Simulation summary

- wurtzite AlN [P6<sub>3</sub>mc, No. 186], Si on the N site, net spin moment: 2 μB for charge +3, 3 μB for charge +2: DD-r2SCAN + one-dimensional multiphonon theory with HSE06 coupling (remark: one charge is never the lowest (negative U); the spin is unsure; one vibration describes it poorly; the repulsion is overstated; such values missed their lab check badly, and real capture can be far faster) σ<sub>p</sub>(T = 300 K) for direct multiphonon capture of a hole at a defect of charge +2 1e-19 cm²
- diamond cubic Si, Pt substitutional, net spin moment: 1 μB for charge +1, 0 μB for charge 0: HSE06 + one-dimensional multiphonon theory (remark: the spin is unsure; the carrier changes its orbital on the way; from an extrapolated curve; such values missed their lab check badly, and real capture can be far faster) σ<sub>p</sub>(T = 300 K) for direct multiphonon capture of a hole at a defect of charge 0 2.6e-15 cm², σ<sub>p</sub>(T = 150 K) for direct multiphonon capture of a hole at a defect of charge 0 1.1e-15 cm², σ<sub>p</sub>(T = 450 K) for direct multiphonon capture of a hole at a defect of charge 0 3.7e-15 cm², hole capture coefficient C<sub>p</sub> at room temperature by direct multiphonon capture, initial charge state 0 4.1e-08 cm³/s, thermal activation energy of σ<sub>p</sub> near 300 K, hole capture by the defect in charge state 0 0.03 eV
- 4H-SiC, Co on the Si site, Si_h site, net magnetic moment 0 μB when the charge is +1 and 1 μB when it is 0: r2SCAN + one-dimensional multiphonon theory with HSE06 coupling (remark: other routes probably dominate; such values missed their lab check badly, and real capture can be far faster) σ<sub>p</sub>(T = 300 K) for direct multiphonon capture of a hole at a defect of charge 0 4.7e-20 cm²
- monoclinic HfO<sub>2</sub>, B interstitial defect, total magnetic moment 1 μB for q = +2 and 0 μB for q = +1, metastable configuration at q = +1: DD-r2SCAN + one-dimensional multiphonon theory with HSE06 coupling (remark: one charge is never the lowest (negative U); other routes probably dominate; near or past the s-wave limit, so it only shows fast capture; such values missed their lab check badly, and real capture can be far faster) σ<sub>n</sub> (direct multiphonon, 300 K, q = +2) 1.3e-15 cm²
- Ga1 In1 O4 Zn1 [P2/m, No. 10], O monovacancy paired with an In monovacancy, ordered cations, In-site coordination 6 O (2.19 Å mean) and O-site coordination 3 In + 1 Zn (2.12 Å mean), magnetic moment 1 μB at charge 0 and 0 μB at charge -1: HSE06 + one-dimensional multiphonon theory (remark: from an extrapolated curve; near or past the s-wave limit, so it only shows fast capture; such values missed their lab check badly, and real capture can be far faster) σ<sub>p</sub>(T = 300 K) for direct multiphonon capture of a hole at a defect of charge -1 1.4e-13 cm², σ<sub>p</sub>(T = 150 K) for direct multiphonon capture of a hole at a defect of charge -1 3.1e-13 cm², σ<sub>p</sub>(T = 450 K) for direct multiphonon capture of a hole at a defect of charge -1 8.1e-14 cm², hole capture coefficient C<sub>p</sub> at room temperature by direct multiphonon capture, initial charge state -1 1.1e-06 cm³/s, thermal activation energy of σ<sub>p</sub> near 300 K, hole capture by the defect in charge state -1 -0.03 eV
- Hf1 O4 Zr1 [Pc, No. 7], Cu on the Hf site, net spin moment: 1 μB for charge -2, 0 μB for charge -3: HSE06 + one-dimensional multiphonon theory (remark: such values missed their lab check badly, and real capture can be far faster) σ<sub>n</sub> (direct multiphonon, 300 K, q = -2) 3.6e-20 cm², σ<sub>n</sub> (direct multiphonon, 150 K, q = -2) 1.9e-21 cm², σ<sub>n</sub> (direct multiphonon, 450 K, q = -2) 1.8e-19 cm², direct multiphonon rate coefficient for electron capture at room temperature into the defect with initial charge q = -2 3.1e-13 cm³/s, thermal activation energy of σ<sub>n</sub> near 300 K, electron capture at q = -2 0.11 eV
- wurtzite GaN, Pd on the Ga site, net spin moment: 3 μB for charge 0, 2 μB for charge -1: r2SCAN + one-dimensional multiphonon theory with HSE06 coupling (remark: from an extrapolated curve; depends on where the coupling is taken; such values missed their lab check badly, and real capture can be far faster) σ<sub>n</sub> (direct multiphonon, 300 K, q = 0) 3.2e-18 cm²
- β-Ga2O3 [C2/m], vacancy of O next to a vacancy of O, on the O site with 3 Ga neighbours at a mean 1.87 Å and the O site with 3 Ga neighbours at a mean 1.87 Å, net spin 1 μB at charge +1 and 0 μB at charge 0, in a metastable form at charge +1: HISS + one-dimensional multiphonon theory with HSE06 coupling (remark: one charge is never the lowest (negative U); other routes probably dominate; such values missed their lab check badly, and real capture can be far faster) σ<sub>n</sub> (direct multiphonon, 300 K, q = +1) 5.2e-16 cm²
- alpha-Al<sub>2</sub>O<sub>3</sub> [R-3c, No. 167], Sb on the Al site, net spin moment: 1 μB for charge +1, 0 μB for charge 0: r2SCAN + one-dimensional multiphonon theory with HSE06 coupling (remark: one charge is never the lowest (negative U); other routes probably dominate; such values missed their lab check badly, and real capture can be far faster) σ<sub>n</sub> (direct multiphonon, 300 K, q = +1) 1.5e-20 cm²
- quartz (SiO<sub>2</sub>) [P3<sub>2</sub>21, No. 154], Sb on the Si site, total magnetic moment 1 μB for q = 0 and 0 μB for q = -1, metastable configuration at q = 0: HISS + one-dimensional multiphonon theory with HSE06 coupling (remark: such values missed their lab check badly, and real capture can be far faster) σ<sub>n</sub> (direct multiphonon, 300 K, q = 0) 2.3e-22 cm²
- hafnon (HfSiO<sub>4</sub>), O monovacancy, net spin moment: 1 μB for charge +1, 0 μB for charge 0: r2SCAN + one-dimensional multiphonon theory with HSE06 coupling (remark: one charge is never the lowest (negative U); other routes probably dominate; such values missed their lab check badly, and real capture can be far faster) σ<sub>n</sub> (direct multiphonon, 300 K, q = +1) 1.8e-23 cm², σ<sub>p</sub>(T = 300 K) for direct multiphonon capture of a hole at a defect of charge 0 1.1e-20 cm²
- zincblende SiGe [F-43m, No. 216], Pt on the Si site, chemically ordered alloy, total spin moment of 1 μ_B in the -1 charge state and 0 μ_B in the -2 charge state: r2SCAN + one-dimensional multiphonon theory with HSE06 coupling (remark: the same atoms are lower as another defect; the spin is unsure; one charge would lose its carrier to a band; the carrier changes its orbital on the way; from an extrapolated curve; such values missed their lab check badly, and real capture can be far faster) σ<sub>n</sub> (direct multiphonon, 300 K, q = -1) 6.9e-18 cm²
- beta-Si3N4 [P63/m], Ge on N's site, on the N site with 3 Si neighbours at a mean 1.74 Å, net spin 0 μB at charge +3 and 1 μB at charge +2, in a metastable form at charge +2: HISS + one-dimensional multiphonon theory with HSE06 coupling (remark: it has rearranged away from the named sites; one charge is never the lowest (negative U); the repulsion is overstated; such values missed their lab check badly, and real capture can be far faster) σ<sub>p</sub>(T = 300 K) for direct multiphonon capture of a hole at a defect of charge +2 3.2e-22 cm²
- B1 N1 [F-43m, No. 216], O on the N site, net spin moment: 0 μB for charge +1, 1 μB for charge 0: HISS + one-dimensional multiphonon theory with HSE06 coupling (remark: one charge is never the lowest (negative U); from an extrapolated curve; near or past the s-wave limit, so it only shows fast capture; such values missed their lab check badly, and real capture can be far faster) σ<sub>n</sub> (direct multiphonon, 300 K, q = +1) 2.7e-13 cm²